Calculated properties

coincidence interface of Cu(111) with Si-terminated 3C-SiC(111), coincidence-site match of 13:9 surface cells, θ = 13.9°, SiC strain -1.4%, -1.4% by DFT-r2SCAN (remark: an idealized interface) => shortest Cu-C distance across the interface 2.81 Å, shortest Cu-Si distance across the interface 2.33 Å